Calculated properties

## SiGe (F-43m) with Cd on 6.25% of the Si sites (1.5×10²¹ cm⁻³), ordered alloy, periodic array of neutral dopants, at the undoped r2SCAN lattice, no spin-orbit coupling
HSE06 on r²SCAN geometries results
remark: not checked against measurements
theoretical band gap E_g of the undoped host: 1.091 eV

## α-Ga₂O₃ (R-3c) doped with Hf on 1.56% of the Ga sites (6.5×10²⁰ cm⁻³), periodic dopants in charge state q = 0, undoped lattice parameters from r2SCAN, w/o SOC
TASK on r²SCAN geometries results
remark: not checked against measurements
theoretical band gap E_g of the undoped host: 4.573 eV

## Ge-doped γ-InSe (space group R3m), 6.25% Ge on the In sublattice, 1.1×10²¹ cm⁻³, bulk layered material, dopants in the neutral charge state, periodically repeated, on the site beside 3 Se and 1 In above the midplane of its layer (along z), pristine-host r2SCAN+rVV10 cell, 3m point symmetry, without SOC
LAK on r²SCAN+rVV10 geometries results
remark: not checked against measurements
theoretical band gap E_g of the undoped host: 1.152 eV

## Si-doped cubic SrTiO₃ (Pm-3m) with 6.25% of the Ti sites substituted (1.0×10²¹ cm⁻³), periodic dopants in charge state q = 0, undoped lattice parameters from r2SCAN, w/o SOC
r2SCAN meta-GGA results
remark: not checked against measurements
theoretical band gap E_g of the undoped host: 2.279 eV
theoretical E_LUMO − E_HOMO of the doped cell over the sampled k-points: 2.234 eV

## heavily doped AlSb (F-43m) with 3.12% substitution of Sb by Te ([Te] = 5.4×10²⁰ cm⁻³), neutral dopants in a periodic supercell, lattice constants fixed at the undoped r2SCAN+rVV10 values, without SOC
LAK on r²SCAN geometries results
remark: not checked against measurements
theoretical band gap E_g of the undoped host: 1.645 eV

## SnO2 (P42/mnm) with Mn on 4.17% of the Sn sites (1.1×10²¹ cm⁻³), periodic array of neutral dopants, at the undoped r2SCAN lattice, no spin-orbit coupling
r2SCAN meta-GGA results
remark: not checked against measurements
theoretical band gap E_g of the undoped host: 1.787 eV
theoretical E_LUMO − E_HOMO of the doped cell over the sampled k-points: 1.796 eV

## heavily doped SiGe (F-43m) with 3.12% substitution of Ge by Cd ([Cd] = 7.3×10²⁰ cm⁻³), ordered alloy, periodic dopants in charge state q = 0, undoped lattice parameters from r2SCAN, w/o SOC
r2SCAN meta-GGA results
remark: not checked against measurements
theoretical band gap E_g of the undoped host: 0.774 eV

## B-doped InGaZnO₄ (R3m, 11.1% of Zn sites substituted, 1.4×10²¹ cm⁻³), crystalline, Ga and Zn in distinct layers, ordered neutral dopants, lattice constants fixed at pristine r2SCAN values, dopant site symmetry m, SOC neglected
LAK on r²SCAN geometries results
remark: not checked against measurements
theoretical band gap E_g of the undoped host: 1.981 eV

## F-43m SiGe with [S_Si] = 1.5×10²¹ cm⁻³ (6.25% of Si sites), ordered alloy, neutral dopants in a periodic supercell, undoped r2SCAN lattice parameters, -43m site symmetry, without SOC
HSE06 on r²SCAN geometries results
remark: not checked against measurements
theoretical band gap E_g of the undoped host: 1.091 eV

## O-doped 4H-SiC (P6₃mc, 1.3×10²¹ cm⁻³, 2.78% of Si sites substituted), neutral charge state, periodic dopant images, hexagonal site coordinated by 4 C, cell held at the pristine r2SCAN lattice, point symmetry m (Cs), SOC neglected
HSE06 on r²SCAN geometries results
remark: not checked against measurements
theoretical band gap E_g of the undoped host: 3.137 eV

## Ta-doped β-Ga₂O₃ (C2/m, 2.5% of Ga sites substituted, 9.5×10²⁰ cm⁻³), uncharged dopants in a regular array, each next to 6 oxygen atoms, r2SCAN lattice as before doping, mirror-only site symmetry, SOC ignored
LAK on r²SCAN geometries results
remark: not checked against measurements
theoretical band gap E_g of the undoped host: 3.245 eV

## BAs (F-43m) with Be on 1.56% of the B sites (5.7×10²⁰ cm⁻³), periodic array of neutral dopants, at the undoped r2SCAN lattice, no spin-orbit coupling
LAK on r²SCAN geometries results
remark: not checked against measurements
theoretical band gap E_g of the undoped host: 1.714 eV

## ZnO (space group P63mc) doped with 2.6×10²¹ cm⁻³ Ta (6.25% of the Zn sublattice), periodic neutral dopants, r2SCAN lattice of the undoped material, dopant site symmetry 1, SOC not included
r2SCAN meta-GGA results
remark: not checked against measurements
theoretical band gap E_g of the undoped host: 1.232 eV

## F-43m BAs with [O_As] = 2.3×10²¹ cm⁻³ (6.25% of As sites), periodic impurities in the neutral charge state, lattice vectors from r2SCAN before doping, defect point group C_2v, SOC off
LAK on r²SCAN geometries results
remark: not checked against measurements
theoretical band gap E_g of the undoped host: 1.719 eV
theoretical E_LUMO − E_HOMO of the doped cell over the sampled k-points: 0.213 eV

## heavily doped InAs (F-43m) with 3.12% substitution of In by Zr ([Zr] = 5.6×10²⁰ cm⁻³), periodic array of neutral dopants, at the undoped r2SCAN+rVV10 lattice, site symmetry 222, no spin-orbit coupling
LAK on r²SCAN geometries results
remark: not checked against measurements
theoretical band gap E_g of the undoped host: 0.588 eV

## InAs (F-43m) with Ga on 3.12% of the In sites (5.6×10²⁰ cm⁻³), periodic array of neutral dopants, at the undoped r2SCAN+rVV10 lattice, no spin-orbit coupling
r2SCAN meta-GGA results
remark: not checked against measurements
theoretical band gap E_g of the undoped host: 0.134 eV
theoretical E_LUMO − E_HOMO of the doped cell over the sampled k-points: 0.108 eV

## heavily doped InSb (F-43m) with 3.12% substitution of In by C ([C] = 4.5×10²⁰ cm⁻³), neutral dopants in a periodic supercell, lattice constants fixed at the undoped r2SCAN+rVV10 values, without SOC
r2SCAN meta-GGA results
remark: not checked against measurements
theoretical band gap E_g of the undoped host: 0.112 eV

## heavily doped CdTe (F-43m) with 6.25% substitution of Cd by Cu ([Cu] = 9.0×10²⁰ cm⁻³), neutral dopants in a periodic supercell, lattice constants fixed at the undoped r2SCAN+rVV10 values, without SOC
LAK on r²SCAN geometries results
remark: not checked against measurements
theoretical band gap E_g of the undoped host: 1.412 eV

## heavily doped InAs (F-43m) with 3.12% substitution of As by Sn ([Sn] = 5.6×10²⁰ cm⁻³), neutral dopants in a periodic supercell, lattice constants fixed at the undoped r2SCAN+rVV10 values, without SOC
LAK on r²SCAN geometries results
remark: not checked against measurements
theoretical band gap E_g of the undoped host: 0.588 eV

## F-43m InAs with [Pb_In] = 1.1×10²¹ cm⁻³ (6.25% of In sites), neutral dopants in a periodic supercell, lattice constants fixed at the undoped r2SCAN+rVV10 values, without SOC
HSE06 on r²SCAN geometries results
remark: not checked against measurements
theoretical band gap E_g of the undoped host: 0.377 eV